Calculated properties

* amorphous SiO2 with 4.1 OH per nm², C atom (in a molecule with no bond to the surface; bonded to 3 H and C; 3.2 Å above the adsorbate-free surface's top heavy atom; one of 2 alike) of intact adsorbed GaEt3, coverage 0.69 per nm²: HSE06 ΔSCF on r2SCAN+rVV10 geometries (remark: its lab check passed, but had no case like this; one small patch, and a learned potential made the glass; the surface is metastable, as it has a lower form) C 1s core-level binding energy (CLBE, from the surface's pre-adsorption vacuum level, aligned to one measured peak) 289.29 eV